Calculated properties

We ran MACE-MPA-0 (machine-learned potential) on Cu$_3$NO$_3$Se in R3c and found that its volume is 13.1 Å³/atom.

When Sr$_2$Ba$_2$Mg$_2$P$_2$BiSb in Cm is calculated with hybrid DFT (HSE06), the calculated band gap is 1.02 eV.

When GaAl2Se3 in C2/m (on the lattice of GaAl2Te3) is calculated with r2SCAN-L, the mean electron mass is 0.36 m_e.

When AuNaKRbF$_6$ in F$\bar{4}$3m is calculated with DFT-PBEsol, the energy of formation is -2.00 eV/atom.

We ran DFT (LDA) on FeNbBC in P4/nmm and found that its density of states within about 0.2 eV of the Fermi level is 0.574 states/eV per atom, its spin polarisation near the Fermi level is -18.31 % and its largest spin moment on one atom is 1.386 μB.

We ran r2SCAN+D3(BJ)-ATM on C6H5I2N in P212121 and found that its calculated band gap is 3.02 eV.

We ran hybrid DFT (HSE06) on Ga$_6$RuBa in P4/mmm (remark: doubtful: it includes the strain energy of another functional's geometry) and found that its energy of formation is -0.36 eV/atom.

When NaLaSn2O6 in P4/mmm is calculated with DFT (r2SCAN), the volume is 13.2 Å³/atom.

We ran DFT-PBEsol on Tl$_2$TeO$_2$F$_4$ in I4/m and found that its hole mass (harmonic mean over directions) is 1.196 m_e, its elastic constant C11 is 34.56 GPa, its elastic constant C12 is 19.75 GPa, its elastic constant C13 is 19.94 GPa and its elastic constant C33 is 35.09 GPa.

When UBC in Cmcm (+0.8% equibiaxial strain in (001)) is calculated with DFT-PBEsol, the lowest optical phonon at the zone centre (negative if imaginary) is 127.9 cm⁻¹.

We ran GFN1-xTB (tight binding) on Si$_3$C$_4$ in C2/m (applied [100]–[010] shear of +4.5%) and found that its mean electron mass is 0.64 m_e.

We ran r2SCAN+D3(BJ) on UO$_2$Cl$_2$ in R$\bar{3}$m and found that its calculated smallest direct gap is 2.490 eV.

When AlCuSSe in P1 (P1 configuration, 58% heteroatomic pairs) is calculated with SevenNet-l3i5+D3(BJ) (machine-learned potential), the energy of formation is -0.73 eV/atom.

When Zr2TiWSi4 in Pm (+0.75% biaxial strain in the (001) plane) is calculated with DFT (r2SCAN), the calculated band gap is 0.00 eV.

We ran hybrid DFT (HSE06) on CaAg6Si2 in P4/mmm and found that its calculated band gap is 0.00 eV.

We ran BLYP on NiZr$_2$SbP in P6$_3$/mmc (remark: doubtful: it includes the strain energy of another functional's geometry) and found that its energy of formation is -0.78 eV/atom.

When Xe in Fm$\bar{3}$m is calculated with DFT (LDA), the median energy of the optical transitions is 9.878 eV.

When Zr$_2$SC MAX phase is calculated with DFT (r2SCAN), the energy of formation is -1.59 eV/atom.

We ran hybrid DFT (HSE06) on ordered Cd$_{0.2}$Mg$_{0.8}$S$_{0.4}$Se$_{0.6}$ in Imm2 and found that its calculated smallest direct gap is 3.108 eV.

We ran DFT-PBEsol on MgZnNa4Si2Se8 in Amm2 (at 3 GPa) and found that its mean electron mass is 0.21 m_e.

We ran DFT-PBEsol on Al$_4$OsLa in Pmma (-1.2% equibiaxial strain in (010)) and found that its volume is 18.8 Å³/atom.

When SnHgS2 in R-3m (at 1.5 GPa) is calculated with DFT (r2SCAN), the density of states within about 0.2 eV of the Fermi level is 0.333 states/eV per atom and the mean Fermi velocity is 5.543 10⁵ m/s.

When Cr2TaNbC4 in Imma (Imma order with 62% unlike pairs) is calculated with PET-OMat-S (machine-learned potential) (remark: not the ground state), the shear modulus (Hill average) is 141.5 GPa, the Young's modulus (Hill average) is 351.9 GPa, the highest zone-centre vibration of the computed cell is 788.1 cm⁻¹, the energy relative to the P2/m order is 27.40 meV/atom, the Poisson's ratio (Hill average) is 0.243 and the longitudinal speed of sound in a polycrystal is 6.947 km/s.

We ran RPA@r2SCAN on Sr$_2$GeO$_4$ in I4/mmm and found that its energy of formation is -2.73 eV/atom.

We ran DFT-PBEsol on TiNb$_2$GeC$_4$ in P3m1 and found that its volume is 13.1 Å³/atom.

When NbW in Cmme is calculated with vdW-DF-cx, the energy of formation is -0.05 eV/atom.

When RbAlBiH in P3m1 is calculated with MACE-MPA-0 (machine-learned potential) (remark: without LO-TO splitting), the top optical phonon is 1461 cm-1.

When Al$_6$GaNSb$_6$ in Cm is calculated with DFT-PBEsol, the volume is 25.3 Å³/atom.

We ran r2SCAN+rVV10 on PdVTe$_4$ in Cm and found that its calculated band gap is 0.00 eV.

When VHf$_2$TiO$_8$ in C222 (-1% equibiaxial strain in (100)) is calculated with OFR2, the net moment is 0.08 μB/atom.

We ran hybrid DFT (HSE06) on MnPt2Co3 in C2/m and found that its net moment is 1.85 μB/atom.

We ran AM05 on Ni$_2$FeTe$_4$ in C2/m and found that its density of states within about 0.2 eV of the Fermi level is 0.823 states/eV per atom, its spin polarisation near the Fermi level is -14.35 % and its largest spin moment on one atom is 0.532 μB.